DFT results

formula, symmetry, case, method, remark, me* [mₑ]
α-ZrI2, No. 11, "ultrathin sheet, 1 layer thick", DFT-LDA, -, 0.58
MgPb6S7, No. 12, -, DFT-LDA, -, 0.20
LaYAl2O6, No. 44, -, vdW-DF-cx, -, 0.75
La3LuW6O24, P1, -, GGA-PBEsol, -, 2.26
Sn2Te5, No. 12, -, HISS, -, 0.21
InRhBr6, C2, "sheet, 1 layer", vdW-DF-cx, -, 2.56
TaPtAl, No. 216, -, WC, -, 0.13
Zr4Au4Al3Ga, P-43m, -, r2SCAN meta-GGA, -, 0.42
Cu3AgZn2Si2S8, No. 1, -, GGA-PBEsol, -, 0.21
Sn3Si3N8, Cc, -, GGA-PBEsol, -, 0.32
Zr2FePtAs2, No. 122, -, r2SCAN meta-GGA, -, 0.34
o-SiP2, No. 62, "ultrathin sheet, 2L", r²SCAN+D3(BJ), -, 0.26
In2GaAl2B3P8, No. 16, -, GGA-PBEsol, -, 0.35
KNaLi4Ag2I8, No. 8, -, r2SCAN meta-GGA, -, 0.37
BaAl2Ti2O8, No. 147, -, r²SCAN+D3(BJ), doubtful, 5.84
Mg3Zn3S5Se, Cm, -, GGA-PBEsol, -, 0.20